compound; theory; remark; result
Im-3m Li(110) on Pm-3m NdCd(110), fit 2; r2SCAN+rVV10; -; "separation work 1.25 J/m²; shortest nearest-neighbor distance across the interface 2.83 Å; contact potential difference Φ(film) − Φ(substrate) -0.329 eV"
anti-ThCr2Si2-type La2BiO2(101)/cubic ZrO2(111) stack; r2SCAN+rVV10; this method failed a lab check: work of separation; separation work 1.02 J/m²
C2/c ZnSiO3(110) on I-42d CuGaSe2(101); r2SCAN+rVV10; -; "separation work 0.657 J/m²; shortest nearest-neighbor distance across the interface 1.86 Å; interface dipole potential 0.641 eV"
cubic GaP(110)/spinel Ag2MoO4(110) stack; r2SCAN+rVV10; -; "separation work 1.10 J/m²; shortest nearest-neighbor distance across the interface 1.93 Å; interface dipole potential 0.317 eV"
Pnma SrSnO3(101) on Pm-3m SrTiO3(100), fit 3; r2SCAN+rVV10; -; "separation work 2.98 J/m²; shortest nearest-neighbor distance across the interface 1.95 Å; interface dipole potential -2.63 eV"
hexagonal MoP(10-10)/cubic Sc2O3(100) stack; r2SCAN+rVV10; this method failed a lab check: work of separation; separation work 1.28 J/m²
Cmcm Zr3AlN(001) on P-4m2 Si3Ge(210) [diamond structure (310)]; r2SCAN+rVV10; this method failed a lab check: work of separation; separation work 2.84 J/m²
face-centered cubic Pt(111)/orthorhombic PbO(100) stack; r2SCAN+rVV10; this method failed a lab check: work of separation; separation work 1.18 J/m²
tetragonal Ta2Ni(211)/cubic TaN(100) stack; r2SCAN+rVV10; -; "separation work 3.50 J/m²; shortest nearest-neighbor distance across the interface 2.05 Å; contact potential difference Φ(film) − Φ(substrate) 1.46 eV"
face-centered cubic Au(100)/cubic PbSe(100) stack, fit 2; r2SCAN+rVV10; this method failed a lab check: work of separation; separation work 1.09 J/m²
B2 TmTl(111)/orthorhombic InS(010) stack; r2SCAN+rVV10; this method failed a lab check: work of separation; separation work 2.19 J/m²
Pnnm RuP2(101) on C2/c Ba2ZnO3(001); r2SCAN+rVV10; -; "separation work 1.28 J/m²; shortest nearest-neighbor distance across the interface 1.65 Å; interface dipole potential 2.43 eV"